Computed values

BiSbTe3 (C2/m), sheet, 2 layers
functional: LDA
electron affinity χ: 4.69 eV

TiNbSiGe (Cm), (010) surface, 3.6 Å film
functional: revPBE
remark: doubtful: it includes the strain energy of another functional's geometry
surface energy per unit area: 1.49 J m-2